DFT results

At the r2SCAN level, an O atom (bonded to 2 In and 1 Ga; 3.15 Å from the defect) at an O vacancy (charge 0; the missing O was bonded to 2 In, 1 Ga and 1 Zn; nearest metals Zn at 1.8 Å, In at 1.9 Å, In at 2.7 Å, Ga at 3.3 Å and Ga at 3.5 Å) in a-InGaZnO$_{4}$ model prepared by cooling at 270 K/ps (remark: not checked against measurements; a learned potential made the glass; includes a lasting rearrangement of the glass; with the core hole its sign may differ) shows an initial-state O 1s binding energy relative to the average for oxygen in the defect-free film of -0.15 eV and a ΔE$_{B}$(O 1s, initial state) with respect to the same site in the defect-free cell of 0.04 eV.